Computed values

With DFT-LDA, we obtain for Y$_6$Ga$_6$Se$_2$S (space group C2/m) a density of states within about 0.4 eV of the Fermi energy of 0.245 states/eV per atom. With MVS, we obtain for ZrTiSn (space group P31m) a density of states within about 0.4 eV of the Fermi energy of 0.623 states/eV per atom. With GGA-PBEsol, we obtain for a neutral Pd-site vacancy (V$_{\mathrm{Pd}}$) in Ca$_3$Pd$_2$Ag (space group P4/mmm) (24-atom supercell) a density of states within about 0.4 eV of the Fermi energy of 0.442 states/eV per atom. With vdW-DF3-opt2, we obtain for ZrTiZnGa (space group F222) a density of states within about 0.4 eV of the Fermi energy of 0.762 states/eV per atom. With GGA-PBEsol, we obtain for a Ta substitutional on Ti (Ta$_{\mathrm{Ti}}$) in Ti$_4$Co$_7$Ge$_6$ (space group Im$\bar{3}$m) (substituted fraction x = 1/8) a density of states within about 0.4 eV of the Fermi energy of 0.805 states/eV per atom. With TASK, we obtain for a Ni atom occupying a Co lattice site in hexagonal CeCo3B2 (space group P6/mmm) (1/18 substitution) a density of states within about 0.4 eV of the Fermi energy of 0.625 states/eV per atom. With HSE, we obtain for Nb$_3$VMo$_2$Si$_4$ (space group Amm2) a density of states within about 0.4 eV of the Fermi energy of 0.460 states/eV per atom and a mixing energy relative to Nb$_2$MoSi$_2$ and V$_2$MoSi$_2$ in the P4/mbm structure of 15.28 meV atom⁻¹. Calculations on neutral Pd on the Sr site (Pd$_{\mathrm{Sr}}$) in SrPd$_4$In (space group F$\bar{4}$3m) (24-atom supercell) with BEEF-vdW (remark: doubtful) yield a density of states within about 0.4 eV of the Fermi energy of 0.708 states/eV per atom. Calculations on a neutral Ga-site vacancy (V$_{\mathrm{Ga}}$) in BaSrPd$_2$Ga$_2$ (space group P$\bar{3}$m1) (24-atom supercell) with HSE yield a density of states within about 0.4 eV of the Fermi energy of 0.544 states/eV per atom. Calculations on Mg4RhNi (space group I422) with HSEsol yield a density of states within about 0.4 eV of the Fermi energy of 0.324 states/eV per atom. Calculations on a Ba substitutional on La (Ba$_{\mathrm{La}}$) (15-fold site) in La$_2$Zn$_5$Sn (space group P2$_1$/m) (substituted fraction x = 1/8) with r²SCAN yield a density of states within about 0.4 eV of the Fermi energy of 0.460 states/eV per atom. Calculations on SrLa$_4$Mg (space group P4/mmm) with HSE yield a density of states within about 0.4 eV of the Fermi energy of 1.086 states/eV per atom. With r²SCAN, we obtain for a Pd substitutional on Ru (Pd$_{\mathrm{Ru}}$) in Ti$_2$WRu (space group P4/mmm) (10% Pd-doped) a density of states within about 0.4 eV of the Fermi energy of 0.739 states/eV per atom. With HSE, we obtain for FeNi3P2 (space group C2/c) a density of states within about 0.4 eV of the Fermi energy of 0.228 states/eV per atom. Calculations on neutral Ru on the Nb site (Ru$_{\mathrm{Nb}}$) in TiNbRu$_6$ (space group P4/mmm) (32-atom supercell) with GGA-PBEsol yield a density of states within about 0.4 eV of the Fermi energy of 1.149 states/eV per atom. With HSE, we obtain for a Sn substitutional on Al (Sn$_{\mathrm{Al}}$) (4-fold site) in Ba$_7$Al$_4$Ge$_9$ (space group Fmm2) (substituted fraction x = 1/8) a density of states within about 0.4 eV of the Fermi energy of 0.244 states/eV per atom. With r²SCAN, we obtain for hexagonal ScRuSi a density of states within about 0.4 eV of the Fermi energy of 0.270 states/eV per atom. Calculations on BaInAs (space group Pnma) with r2SCAN-L yield a density of states within about 0.4 eV of the Fermi energy of 0.210 states/eV per atom. With r²SCAN, we obtain for a Bi substitutional on Sn (Bi$_{\mathrm{Sn}}$) in TaSn$_2$ (space group P3$_1$12) (substituted fraction x = 1/18) a density of states within about 0.4 eV of the Fermi energy of 0.408 states/eV per atom. Calculations on a neutral S-site vacancy (V$_{\mathrm{S}}$) in NaCl-type LaS (32-atom supercell) with r²SCAN yield a density of states within about 0.4 eV of the Fermi energy of 0.581 states/eV per atom. With GGA-PBEsol, we obtain for a neutral La interstitial in La4InGe (space group P21/m) (24-atom cell) a density of states within about 0.4 eV of the Fermi energy of 1.063 states/eV per atom. Calculations on a Co substitutional on Ni (Co$_{\mathrm{Ni}}$) in NbNiTe$_5$ (space group P2$_1$/m) (substituted fraction x = 1/4) with r²SCAN yield a density of states within about 0.4 eV of the Fermi energy of 0.356 states/eV per atom. With GGA-PBEsol, we obtain for Ca$_8$Mg$_2$Rh (space group C2/m) a density of states within about 0.4 eV of the Fermi energy of 0.934 states/eV per atom, a G$_{Hill}$ of 10.60 GPa, a Young's modulus E in the Hill approximation of 27.72 GPa, a ν (Hill average) of 0.307, a longitudinal sound speed in the polycrystalline material of 4.165 km s⁻¹ and a polycrystalline shear wave velocity of 2.198 km s⁻¹. Calculations on a Zr substitutional on Ti (Zr$_{\mathrm{Ti}}$) in Ti$_3$NbN$_4$ (space group Pm$\bar{3}$m) (substituted fraction x = 1/12) with mBEEF yield a density of states within about 0.4 eV of the Fermi energy of 0.430 states/eV per atom. Calculations on a P substitutional on Te (P$_{\mathrm{Te}}$) (site 2 of 2) in Y$_3$SnTe$_2$ (space group C2/c) (substituted fraction x = 1/12) with r2SCAN+D3(BJ) yield a density of states within about 0.4 eV of the Fermi energy of 0.283 states/eV per atom. With HISS, we obtain for a neutral N-site vacancy (V$_{\mathrm{N}}$) in Ti$_4$AlSiN$_2$ (space group P$\bar{6}$m2) (32-atom supercell) a density of states within about 0.4 eV of the Fermi energy of 0.364 states/eV per atom. With r2SCAN+rVV10, we obtain for the neutral Sb self-interstitial (Sb$_{\mathrm{i}}$) in Sn$_4$Sb$_3$Te (space group Cmmm) (32-atom supercell) a density of states within about 0.4 eV of the Fermi energy of 0.409 states/eV per atom. Calculations on a Ga substitutional on Al (Ga$_{\mathrm{Al}}$) (10-fold site) in PdAl$_2$ (space group Pnma) (substituted fraction x = 1/16) with r²SCAN yield a density of states within about 0.4 eV of the Fermi energy of 0.199 states/eV per atom. Calculations on neutral Al on the Sc site (Al$_{\mathrm{Sc}}$) in MgSc$_2$Al$_9$ (space group P4/mmm) (48-atom supercell) with rVV10 yield a density of states within about 0.4 eV of the Fermi energy of 0.384 states/eV per atom. With r²SCAN, we obtain for a neutral Sn-site vacancy (V$_{\mathrm{Sn}}$) in Ba$_5$Ga$_2$Al$_3$Sn (space group P$\bar{6}$m2) (44-atom supercell) (remark: doubtful) a density of states within about 0.4 eV of the Fermi energy of 0.342 states/eV per atom. With vdW-DF2, we obtain for a neutral interstitial H atom (H$_{\mathrm{i}}$) in HfNiAl$_5$ (space group P4/mmm) (28-atom supercell) a density of states within about 0.4 eV of the Fermi energy of 0.330 states/eV per atom. Calculations on Ti$_2$FeIr$_2$CuAl$_2$ (space group P$\bar{4}$m2) with vdW-DF3-opt1 yield a density of states within about 0.4 eV of the Fermi energy of 0.564 states/eV per atom.